Q: What does r2SCAN meta-GGA give for Hg5Se4Te4Zn3 (No. 1)?
A: The formation energy is -0.38 eV/atom.

Q: What does HISS give for a (010) film of PtNi2 (about 11 Å thick, with Co for the outermost Ni)?
A: The work function is 4.92 eV.

Task: estimate the r2SCAN meta-GGA result for BiLa2SbSc2 (No. 107).
Answer: formation energy -0.92 eV/atom

Q: What does HISS give for BiNiSn6(110) surface (No. 12) (film thickness 10.3 Å)?
A: The work function is 4.35 eV.